compound & space group & case & method & formation enthalpy [eV/atom] \\
\hline
Hf3SSe3Te2 & Cm & sheet, 1 layer & rev-vdW-DF2 & -1.14 \\
HfMoN2 & P-6m2 & - & PET-OMAD-S (machine-learned potential) & -1.10 \\